Simulation summary

WMoS3Se in P3m1, Cr substituting for Mo, 1 in 4
functional: LDA
remark: doubtful
calculated widest band gap in the vicinity of the Fermi level: 0.383 eV
calculated highest occupied to lowest unoccupied eigenvalue gap: 0.383 eV